{"compound": "wurtzite AlN with 8.33% Y on the cation sublattice", "system": "ε = +2% (biaxial), (0001) film, Al₄₄Y₄N₄₈ SQS supercell, collective wurtzite-to-wurtzite inversion via the layered-hexagonal geometry", "method": "r2SCAN+rVV10", "spontaneous polarisation along c, taken as half the switched charge [μC cm⁻²]": 116.9, "mean anion displacement relative to the cations [Å]": 1.076, "path-averaged Z* per anion [e]": -3.03}
{"compound": "wurtzite Al0.67Sc0.33N with Y on 16.7% of the cation sites", "system": "(0001) film at 0% biaxial strain, one quasi-random Al24Sc16Y8N48 cell, uniform polarization reversal through the layered hexagonal structure", "method": "DFT-LDA", "spontaneous polarisation along c, taken as half the switched charge [μC cm⁻²]": 83.8}